DFT results

- (010)-oriented Mg₂ZnSi₃N₆ surface (space group Cm), 4.6 Å thick: HSE06@PBE electron affinity χ 3.61 eV
- (112̄0)-oriented ordered Ga₀.₅Al₀.₅N surface (space group P3m1), 7.9 Å thick: r2SCAN+rVV10 electron affinity χ 3.53 eV
- (112̄0)-oriented Cs₂PdC₂ surface (space group P3̄m1), 5.8 Å thick: HSE06 hybrid DFT electron affinity χ 0.79 eV
- (010)-oriented ordered Sn₀.₂₅Si₀.₇₅ surface (space group Fmm2), H-terminated 4.8 Å slab: HSE06@PBE electron affinity χ 3.65 eV
- SrF2 (space group Pnma), (001) surface, 14.8 Å film: revPBE electron affinity χ 1.01 eV
- BiSbSe₃ (space group R3m), sheet, 2-layer slab: MS2 (remark: doubtful) electron affinity χ 4.92 eV
- BiSc₃Se₂Te₂S₂, sheet: DFT (PBE) (remark: doubtful) electron affinity χ 4.95 eV
- (112̄0)-oriented ordered Sn₀.₅Si₀.₅C surface (space group P3m1), 8.4 Å thick: DFT (PBE) electron affinity χ 4.54 eV